{"compound": "PbTi15O32", "space_group": "P-4m2, no. 115", "method": "r²SCAN", "bulk modulus [GPa]": 190}